First-principles data

r²SCAN+rVV10 run on AuInBi (C2/m, monoclinic) finished: field gradient Vzz (In) = 3.86 ×10²¹ V/m², field gradient's asymmetry (In) = 0.02, quadrupole coupling size (In) = 72.1 MHz, highest NQR line (In) = 12.0 MHz, field gradient Vzz (Bi) = 6.94 ×10²¹ V/m², field gradient's asymmetry (Bi) = 0.15
r2SCAN meta-GGA run on Pt13Zn3 (Amm2, orthorhombic) finished: volume = 15 Å³/atom